Formula	Symmetry	Case	Theory	Remark	Result
TiMgK₂O₄	Pca2₁	-	GW (G0W0 from r²SCAN)	-	calculated band gap 6.8 eV
Dy₃CdO₂B₂H₈Br₄F	Pm	(001) surface	HSE06, as a correction to r²SCAN+rVV10	4f levels left out	ionization energy (HSE06) 7.92 eV; depth of the HSE06 conduction band minimum below the vacuum level 3.29 eV